{"formula": "AuV2Te6", "sg": "C2/m, no. 12", "xc": "DFT-HSE06", "calculated band gap [eV]": 0.00}
{"formula": "Na2P3", "sg": "Fmmm, no. 69", "xc": "DFT-r2SCAN", "valence-band separation E_v1 − E_v2 [eV]": 0.76}
{"formula": "Sr2Pt4ZnGa3", "sg": "P-4m2, no. 115", "xc": "DFT-r2SCAN", "mean atoms-in-molecules (AIM) charge on Sr [e]": 1.44, "mean atoms-in-molecules (AIM) charge on Pt [e]": -1.18, "mean atoms-in-molecules (AIM) charge on Zn [e]": 0.37, "mean atoms-in-molecules (AIM) charge on Ga [e]": 0.49}
{"formula": "Rb2ZnO2", "sg": "P2_1/c, no. 14", "xc": "DFT-r2SCAN", "mean Rb Bader volume [Å3]": 27.2, "mean Zn Bader volume [Å3]": 13.5, "mean O Bader volume [Å3]": 18.5}
{"formula": "NaFe2I8", "sg": "C2/m, no. 12", "xc": "r²SCAN+U+rVV10", "Fe 3d projected DOS at the Fermi level (states/eV per Fe atom)": 0.050, "I 5p projected DOS at the Fermi level (states/eV per I atom)": 0.42}
{"formula": "C26H32Cl4N4O2Pt", "sg": "P-1, no. 2", "xc": "r²SCAN+rVV10", "mean N Bader volume [Å3]": 13.3, "mean H Bader volume [Å3]": 6.8, "mean Pt Bader volume [Å3]": 13.9, "mean C Bader volume [Å3]": 9.3, "mean O Bader volume [Å3]": 13.2, "mean Cl Bader volume [Å3]": 28.0}
{"formula": "TaNiIrPt", "sg": "I-4m2", "xc": "DFT-r2SCAN", "tantalum electric field gradient (V_zz) [×10²¹ V/m²]": -10.8, "asymmetry parameter of the electric field gradient at Ta": 0.00, "size of the Ta NMR quadrupolar coupling C_Q [MHz]": 831, "highest ν_NQR(Ta) [MHz]": 178, "nickel electric field gradient (V_zz) [×10²¹ V/m²]": -3.59, "asymmetry parameter of the electric field gradient at Ni": 0.00}
{"formula": "Pd8Sb2P", "sg": "C2/m", "xc": "DFT-r2SCAN", "DOS at the Fermi level (SOC included) [per eV per atom]": 0.38}
{"formula": "CrRh6Pt", "sg": "P4/mmm, no. 123", "xc": "DFT-r2SCAN", "Cr local moment [μ_B]": 2.60, "Pt local moment [μ_B]": -0.29}
{"formula": "La3Ni2Sn7", "sg": "Cmmm, no. 65", "xc": "DFT-r2SCAN", "mean atoms-in-molecules (AIM) charge on La [e]": 1.40, "mean atoms-in-molecules (AIM) charge on Ni [e]": -0.57, "mean atoms-in-molecules (AIM) charge on Sn [e]": -0.44}
{"formula": "Rh7Zn", "sg": "Fm-3m, no. 225", "xc": "DFT-r2SCAN", "mean atoms-in-molecules (AIM) charge on Rh [e]": -0.09, "mean atoms-in-molecules (AIM) charge on Zn [e]": 0.61}
{"formula": "Mg2NiIn3", "sg": "Cmcm, no. 63", "xc": "DFT-r2SCAN", "interband ε_2 at 0.5 eV": 85, "interband ε_2 at 0.75 eV": 56, "interband ε_2 at 1 eV": 45, "interband ε_2 at 1.25 eV": 36, "interband ε_2 at 1.5 eV": 34, "interband ε_2 at 2 eV": 33}
{"formula": "CsUTeO6", "sg": "Imma, no. 74", "xc": "DFT-r2SCAN", "V/N [Å3/atom]": 17.4}
{"formula": "CaY2Si3O10", "sg": "P-1, no. 2", "xc": "DFT-r2SCAN", "band gap pressure coefficient [meV/GPa]": 31.4, "calculated band-gap deformation potential dE_g/d ln V [eV]": -2.89, "calculated derivative of the smallest direct gap with respect to ln V [eV]": -2.77, "bulk modulus [GPa]": 91.9}
{"formula": "Pb3BrCl5", "sg": "C2/m, no. 12", "xc": "r²SCAN+rVV10", "NN Pb–Cl separation [Å]": 2.84, "NN Pb–Br separation [Å]": 2.98}
{"formula": "NaMg4Os2H13", "sg": "P6_3/mmc, no. 194", "xc": "DFT-r2SCAN", "V/N [Å3/atom]": 9.2}
{"formula": "BaSn2Bi", "sg": "Cmcm", "xc": "r²SCAN+rVV10", "interband ε_2 at 0.5 eV": 27, "interband ε_2 at 0.75 eV": 36, "interband ε_2 at 1 eV": 37, "interband ε_2 at 1.25 eV": 29, "interband ε_2 at 1.5 eV": 22, "interband ε_2 at 2 eV": 22}
{"formula": "CuAl2Se3I", "sg": "Cm, no. 8", "xc": "r²SCAN+rVV10", "NN Al–Se separation [Å]": 2.38, "NN Cu–Se separation [Å]": 2.40, "NN Al–I separation [Å]": 2.52}
{"formula": "ordered In2.5Ga0.5Cl4", "sg": "F-43m, no. 216", "xc": "r²SCAN+rVV10", "formation energy [eV/atom]": -1.08}
{"formula": "Ba2LaAg5O6", "sg": "C2/m, no. 12", "xc": "DFT-r2SCAN", "mean Ag Bader volume [Å3]": 18.0, "mean Ba Bader volume [Å3]": 23.8, "mean La Bader volume [Å3]": 18.1, "mean O Bader volume [Å3]": 13.8}
{"formula": "V(BF4)2", "sg": "C2/m, no. 12", "xc": "DFT-HSE06", "calculated band gap [eV]": 5.09}
{"formula": "MnPd4In", "sg": "C2/m", "xc": "DFT-r2SCAN", "manganese electric field gradient (V_zz) [×10²¹ V/m²]": -1.81, "asymmetry parameter of the electric field gradient at Mn": 0.99, "size of the Mn NMR quadrupolar coupling C_Q [MHz]": 14.5, "highest ν_NQR(Mn) [MHz]": 3.83, "indium electric field gradient (V_zz) [×10²¹ V/m²]": 2.12, "asymmetry parameter of the electric field gradient at In": 0.83}
{"formula": "V2W3Cr4", "sg": "P-3m1", "xc": "DFT-r2SCAN", "remark": "metallic, and in good metals electrons carry most of the heat", "B/G": 1.72, "longitudinal acoustic velocity [km s⁻¹]": 5.35, "shear sound velocity [km s⁻¹]": 3.06, "v_m [km s⁻¹]": 3.40, "θ_D [K]": 425, "amorphous limit of the lattice thermal conductivity [W/m-K]": 1.1}
{"formula": "HfCoAl3", "sg": "Pnma, no. 62", "xc": "DFT-r2SCAN", "DOS(E_F) [per eV per atom]": 0.55}